Simulation summary

## beta-Ga2O3 (space group C2/m), Li on Ga's site, tetrahedral Ga site, charge -2
r²SCAN results
distance between Li and its 2 nearest O neighbours: 1.88 Å
longitudinal force constant Φ_L(Li–O) for the 2 O atoms nearest to Li: 3.2 eV/Å²
separation between lithium and its 3rd closest neighbouring oxygen atom: 1.91 Å
k_stretch(Li–O) for the 3rd nearest O: 2.6 eV/Å²
interatomic distance r(Li–O) to the 4th closest O atom: 1.97 Å
bond-stretching force constant k between Li and its 4th closest O atom: 1.6 eV/Å²